[DFT (PBE)] VNbO4 (space group Cmmm, no. 65): density of states within about 0.2 eV of the Fermi level = 0.557 states/eV per atom, spin polarisation near the Fermi level = 84.66 %, largest spin moment on one atom = 1.595 μB
[r2SCAN meta-GGA] SnCuAg2 (space group Pmn2_1, no. 31), -1.5% biaxial strain in the (001) plane, other dimensions held: theoretical band gap = 0.00 eV